compound	system	theory	remark	result
O-vacancy defect close to the Al2O3-on-GaAs(001) interface (GaAs termination: As)	1.8 Å from the upper As-terminated (001) face of GaAs, interface 1, into amorphous Al2O3, 3 Al bonded	HSE06 hybrid DFT	one site in one model; one charge is only metastable; the glass itself may hold the carrier; this method missed its lab check	Fermi level position above the GaAs VBM where the stable charge state changes between 0 and -1 1.51 eV; conduction band minimum of GaAs minus the (0/-1) charge transition level -0.26 eV; ε(0/-1) − E_VBM, a-Al2O3 5.47 eV; E_CBM(a-Al2O3) − ε(0/-1) -0.03 eV; Fermi level position above the GaAs VBM where the stable charge state changes between 0 and -2 1.47 eV; conduction band minimum of GaAs minus the (0/-2) charge transition level -0.22 eV
H interstitial in the interfacial region of HfO2 on Ga-terminated (001) GaAs	2.5 Å into the GaAs from interface 2, the lower cation-terminated (001) face of GaAs against HfO2, bonded to 1 As at charge +1, bonded to 1 Ga at charge -1	HSE06 hybrid DFT	one site in one model; its depth differs with its charge; this method missed its lab check	Fermi level position above the GaAs VBM where the stable charge state changes between +1 and -1 0.96 eV; conduction band minimum of GaAs minus the (+1/-1) charge transition level 0.29 eV; ε(+1/-1) − E_VBM, a-HfO2 3.17 eV; E_CBM(a-HfO2) − ε(+1/-1) 2.39 eV